Calculated properties

DFT-r2SCAN run on V6C5 (P3112), at 600 K finished: third-order force as a percentage of the second-order force for classical thermal displacements = 15, four-phonon percentage of the total scattering rate of heat-carrying phonons = 4, percentage contribution of tunneling to thermal conductivity = 5